Calculated properties

Calculations on the reaction TiCpCl3* → TiCl3* + (Cp)* on Si-terminated TiSi(210) (axes b < c < a) with rev-vdW-DF2 (remark: DFT didn't follow the whole path) yield a d(Ti–C) at the transition state for the bond being cleaved of 2.28 Å, a magnitude of the imaginary vibrational wavenumber at the saddle point, slab kept rigid of 102 cm-1, a net charge on the adsorbate at the saddle point (Bader partitioning) of -0.78 e and a ZPE difference between transition state and initial state of -0.07 eV.
Calculations on the reaction Ti(CH3CH(CH2)CH3)F3* + H* → TiF3* + CH3CH(CH3)CH3* on Al-terminated γ-TiAl(110) with rev-vdW-DF2 (remark: a much lower path may exist) yield a d(Ti–C) at the transition state for the bond being cleaved of 2.25 Å, a r(C···H) of the newly forming bond in the transition structure of 1.58 Å, a magnitude of the imaginary vibrational wavenumber at the saddle point, slab kept rigid of 772 cm-1, a net charge on the adsorbate at the saddle point (Bader partitioning) of -1.80 e and a ZPE difference between transition state and initial state of -0.04 eV.
Calculations on the reaction Ti(cyclo[CCHCHCHCH])(Cp)* → Ti(Cp)* + cyclo[CCHCHCHCH]* on Al-terminated Al3Ti(110) with rev-vdW-DF2 yield a d(Ti–C) at the transition state for the bond being cleaved of 3.30 Å, a magnitude of the imaginary vibrational wavenumber at the saddle point, slab kept rigid of 83 cm-1, a net charge on the adsorbate at the saddle point (Bader partitioning) of -0.94 e and a ZPE difference between transition state and initial state of -0.03 eV.
Calculations on the reaction TiCpNCl2* → TiNCl2* + (Cp)* on N/Ti-terminated TiN(100) with rev-vdW-DF2 yield a d(Ti–C) at the transition state for the bond being cleaved of 2.52 Å, a magnitude of the imaginary vibrational wavenumber at the saddle point, slab kept rigid of 61 cm-1, a net charge on the adsorbate at the saddle point (Bader partitioning) of -1.20 e and a ZPE difference between transition state and initial state of -0.08 eV.
Calculations on the reaction Ti(CH3)2* + H* → Ti(CH3)* + CH4* on Si-terminated C49-TiSi2(021) (axes a < c < b) with rev-vdW-DF2 (remark: the barrier may be far too high, as the path may not begin at the reactant's lowest pose; the path may not begin at the reactant's pose) yield a d(Ti–C) at the transition state for the bond being cleaved of 2.24 Å, a r(C···H) of the newly forming bond in the transition structure of 1.69 Å, a magnitude of the imaginary vibrational wavenumber at the saddle point, slab kept rigid of 590 cm-1, a net charge on the adsorbate at the saddle point (Bader partitioning) of 0.13 e and a ZPE difference between transition state and initial state of -0.07 eV.